DFT results

With HSE03, we obtain for Sn substituting for Al (site 1 of 3) in Cu4ZnAl3 in Pmma (1 in 12) a density of states N(E) averaged over approximately EF ± 0.4 eV of 0.190 states/eV per atom. Calculations on Ca_{La}⁰ in BaCa₂LaAg₄ in R3̄m, #166 (32-atom cell, from the pure elements) with hybrid DFT (HSE06) (remark: doubtful: it includes the strain energy of another functional's geometry) yield an energy of formation of 0.3 eV.